At the LDA level, tetragonal GeSc2Se2Te2 in I-4m2 (+1.6% biaxial strain parallel to (001), zero out-of-plane strain) shows a computed band gap of 0.19 eV. At the PBEsol level, a 2D sheet of AsGaSe2Te shows a cell parameter a of 3.796 Å, a b of 6.562 Å, an average nearest-neighbour interatomic distance of 2.615 Å, a thickness between the outermost atoms of 6.410 Å, a min. Ga–1NN distance of 2.575 Å and a longest Ga–X distance (X = first-shell neighbor) of 2.774 Å.